First-principles data

When a (110)-oriented tetragonal Al3Ni4Zn surface (No. 123) (4.0 Å thick layer) is calculated with HSE12, the work function Φ is 4.6 eV.

We ran optPBE-vdW on a neutral Sb-site vacancy in orthorhombic CsLi2Sb (No. 59) (32-site supercell) (remark: doubtful: the moment doesn't fit the electron count, so bands are partly filled on this k-mesh) and found that its total spin magnetic moment of the cell is 0.508 μ_B and its maximum site-projected spin moment is 0.006 μ_B.

We ran SOGGA on a (11-20)-oriented hexagonal Au4BaLa surface (No. 191) (4.8 Å thick layer) (remark: doubtful) and found that its density of states within about 0.2 eV of the Fermi energy is 0.427 states/eV per atom.

When a neutral Se-on-Pt antisite (site 1 of 5) in Pt5S4Se3Te3 (P3m1) (45-atom cell) is calculated with r2SCAN+D3(BJ) (remark: doubtful: the average over energy may be far from the value at the Fermi level itself, and can even change the other way), the density of states within about 0.4 eV of the Fermi energy is 0.238 states/eV per atom.

We ran DFT (r2SCAN) on Fe substituting for Zn (site 1 of 8) in ZnS (P3m1) (1 in 24) and found that its total spin magnetic moment of the cell is 4 μ_B and its maximum site-projected spin moment is 3.400 μ_B.

We ran DFT (LDA) on monoclinic AgF4Sc (No. 14) (remark: doubtful: it includes the strain energy of another functional's geometry) and found that its formation enthalpy is -3.2 eV/atom.

We ran MACE-MPA-0 (machine-learned potential) on monoclinic ordered Al0.25In0.25Ga0.5P0.25Sb0.75 (No. 6) and found that its atomic volume is 29 Å3/atom.

We ran DFT (r2SCAN) on Mo substituting for Sn in Ti3Sn (Pm-3m) (1 in 8) and found that its energy of substitution is 1.2 eV.

When a (11-20)-oriented trigonal AgAl3NiPt surface (No. 156) (7.2 Å thick layer) is calculated with DFT (r2SCAN) (remark: doubtful), the density of states within about 0.2 eV of the Fermi energy is 0.424 states/eV per atom.

We ran DFT (LDA) on a (100)-oriented orthorhombic Al2As3B surface (No. 44) (11.2 Å thick layer) and found that its electron affinity is 4.4 eV.

We ran r2SCAN+D3(BJ)-ATM on substitutional Te on the Se site in 2H-NbSe2 (No. 194) (1/16 substitution) (remark: doubtful: the cells may differ in a second way, such as a distortion that only some of them made, so their differences needn't come from the stated change) and found that its density of states within about 0.4 eV of the Fermi energy is 0.647 states/eV per atom.

We ran DFT (PBEsol) on a neutral Pt-site vacancy in tetragonal Pt2Ru3 (No. 139) (25-site supercell) and found that its density of states within about 0.4 eV of the Fermi energy is 1.093 states/eV per atom.

We ran WC on 1T-PdSe2 and found that its density of states within about 0.4 eV of the Fermi energy is 0.403 states/eV per atom.

When substitutional K on the Sr site in rhombohedral BaPtSrZn (No. 160) (1/7 substitution) is calculated with r2SCAN+SOC, the density of states within about 0.4 eV of the Fermi energy is 0.669 states/eV per atom.

We ran HISS on a film, in (10-11) orientation, of SrZn2 (t ≈ 14 Å, outermost Sr atoms replaced with Ba) and found that its calculated bandgap energy is 0.0 eV.

When the (11-20) surface of Sc2In2S (R-3m) (3.5 Å film) is calculated with DFT (LDA), the work function Φ is 4.0 eV.